Compound  Case  Method  Remark  d(H–Ge) of the new bond in the product [Å]
Si0.5Ge0.5(100)-2×1 surface with one chlorine atom bonded to each end of every dimer  reaction Cl* + GeH4 → H* + GeH3Cl, 1.22 nm² cell  r²SCAN+rVV10  one random arrangement of the alloy  1.53